First-principles data

## zinc-blende GaSb (space group F-43m), In on Ga's site, neutral
HSE06 results
indium–antimony distance for the 4 closest antimony neighbors: 2.77 angstrom
radial force constant kr between In and each of its 4 nearest Sb neighbours: 5.8 eV/Å²